DFT results

rhombohedral (R3m) InGaZnO4 in which 4% of the Zn is replaced by Sb ([Sb] = 4.9×10²⁰ cm⁻³) (periodically doped crystal, Ga and Zn segregated by layer, neutral dopants in a C_s configuration, cell held at the pristine r2SCAN size and shape, no spin-orbit interaction) was studied in r2SCAN meta-GGA (remark: not checked against measurements), where its calculated average position of the impurity-derived gap band with respect to the valence band top equals 1.21 eV, its calculated in-gap impurity band minimum (energy above the VBM) equals 1.06 eV, its calculated E_max(in-gap impurity band) − E_v equals 1.25 eV, its in-gap impurity band filling equals 100 %, its Sb contribution to the impurity band in the band gap equals 28 % and its contribution of the atoms neighboring Sb to the in-gap impurity band equals 48 %.